{"compound": "P-3m1 CaMg2As2(0001) on P63/mmc MoSe2(0001)", "method": "r²SCAN+rVV10", "work of separation W_sep [J/m^2]": 0.420, "minimum distance across the interface d_min [Å]": 2.93, "interfacial dipole [eV]": -0.350}